First-principles data

We ran r2SCAN on cubic VRuSi (F-43m) and found that its average volume per atom is 15.3 Å³ per atom.
When rhombohedral AlBN2 (R3m) is calculated with MS2, the average volume per atom is 8.1 Å³ per atom.